Computed values

- BaLaMnF7 (space group P212121, No. 19): r2SCAN+U largest atomic moment 4.27 μB, magnetisation 0.00 T, lead of parallel spins over the best other order -3 meV per magnetic atom
- Li2GeIrO6 (space group P2/c): r²SCAN formation energy -1.50 eV/atom
- LaMnNi2 (space group P2/c, No. 13): r²SCAN formation energy -0.23 eV/atom
- BiRuTaO7 (space group P21, No. 4): r2SCAN+rVV10 density 7.77 g/cm³, energy above competing phases 67 meV/atom, cohesive energy 5.55 eV/atom
- Ca2Ag2SiO5 (space group C2, No. 5): r²SCAN net magnetic moment 0.00 μB/atom
- Zr2Nb4Mn7 (space group R-3m, No. 166), (10-17) face: r²SCAN work function 3.65 eV
- CaZn3Fe8O16 (space group C2, No. 5): r2SCAN+U, by a search for non-collinear orders net moment with spins free to turn 30.00 μB per formula unit
- RuIrO5 (space group C2221, No. 20): r2SCAN+U+rVV10 density 8.44 g/cm³, energy above competing phases 97 meV/atom, states at Fermi level 0.45 per eV per atom